DFT results

bilayer of WSiGeN4 (N-Ge-N-W-N-Si-N from the bottom) on MoSi2N4 in AbBcBbA AbBcBbA stacking, stacking notation starts at the bottom, capitals mark anions, common in-plane lattice imposed on the layers | DFT-LDA (remark: not checked against measurements) | energy vs. the AbBcBbA BcCaCcB stacking 46.70 meV per unit cell | perpendicular distance between facing atomic planes of neighbouring layers 3.567 Å | out-of-plane potential difference (top minus bottom, in vacuum) 532.3 mV
parallel bilayer of WSi2N4 in AbBcBbA AbBcBbA stacking, biaxially strained by -4%, stacking written from the bottom layer up, anion sites capitalized | DFT-LDA (remark: not checked against measurements) | energy vs. the AbBcBbA BcCaCcB stacking 30.50 meV per unit cell | perpendicular distance between facing atomic planes of neighbouring layers 3.522 Å